Calculated properties

| Compound | Space group | Theory | Result |
|---|---|---|---|
| Sr$_2$P | Cmce | r2SCAN+rVV10 | calculated band gap 0.00 eV |
| Tl$_2$MnBr$_2$Cl$_2$ | C2/m | r2SCAN+U+rVV10 | effective hole mass parallel to b 0.82 m_0; effective mass of holes in a direction inclined at 18° to [101] 0.85 m_0; m$_h$* (21° from c) 1.5 m_0 |
| V$_3$MoRu$_2$ | Cmmm | r2SCAN | bare Drude plasma energy 3.91 eV; smallest principal value of unscreened ħω_p 3.74 eV; ħω of the lowest plasmon 11.10 eV; solar absorptivity of the opaque material 34 %; visible light transmission (VLT) through a 10 nm film 11 %; spectral width of the hyperbolic regime 0.00 eV |
| VTc$_2$O$_9$ | Cmc2$_1$ | r2SCAN+rVV10 | mean V Bader volume 7.2 Å³; mean Tc Bader volume 10.7 Å³; mean O Bader volume 15.9 Å³ |
| Mg(VO)$_2$(PO$_4$)$_2$ | P2$_1$/c | r2SCAN+U | maximum sphere-projected spin moment 0.73 μ_B; energy by which the best altermagnetic configuration is favored over the best non-altermagnetic one -4.1 meV per magnetic atom |
| Ti$_2$CrNiIr$_2$Ga$_2$ | P$\bar{4}$m2 | r2SCAN | heat of formation -0.66 eV atom⁻¹ |
| AgIn | Pmmn | r2SCAN | resistivity–mean free path product along the worst axis 14.7 ×10⁻¹⁶ Ω m² |
| Y$_2$Mg$_2$In | R$\bar{3}$m | r2SCAN | R(450 nm) 43 %; R(550 nm) 49 %; R(633 nm) 57 %; R(650 nm) 57 % |
| CsRbTiO$_3$ | C2/c | r2SCAN | nearest-neighbour bond length d(Ti–O) 1.78 angstrom; nearest-neighbour bond length d(Rb–O) 2.73 angstrom; nearest-neighbour bond length d(Cs–O) 2.92 angstrom |
| Na$_7$Al$_2$Sb$_5$ | P2$_1$/m | r2SCAN+rVV10 | hole effective mass at 5° from the normal to the bc plane 0.46 m_0; effective hole mass parallel to b 0.77 m_0; m$_h$* (5° from c) 4.4 m_0 |
| CsSnI$_3$ | Pnma | r2SCAN + spin-orbit coupling | energy separation of the spin-split valence bands 0.00 meV; α (VB spin splitting) 0.00 eV Å; CB spin splitting 0.00 meV; linear spin-splitting coefficient of the conduction band 0.00 eV Å |
| FeRh$_4$Ir$_4$ | I4/mmm | r2SCAN | elastic tensor component C$_{11}$ 561 GPa; elastic tensor component C$_{12}$ 142 GPa; elastic tensor component C$_{13}$ 217 GPa; elastic tensor component C$_{33}$ 461 GPa; elastic tensor component C$_{44}$ 212 GPa; elastic tensor component C$_{66}$ 125 GPa |